## the reaction Ru(CH3)Cp(CO)2* → Ru(CH3)Cp(CO)* + CO* on Ru(0001)
r2SCAN+rVV10//rev-vdW-DF2 results
remark: the same calculation in rev-vdW-DF2 missed its lab check; the saddle has no imaginary mode on a rigid slab; it probably has a faster way to split
transition-state energy relative to the adsorbed reactant: 0.21 eV
E_TS relative to the gas-phase reactant: -3.13 eV

## loss of one H atom from adsorbed CH4 to the Mo(110) surface, leaving CH3* and H*
rev-vdW-DF2 results
remark: this method missed its lab check
transition-state energy relative to the adsorbed reactant: 0.69 eV
E_TS relative to the gas-phase reactant: 0.57 eV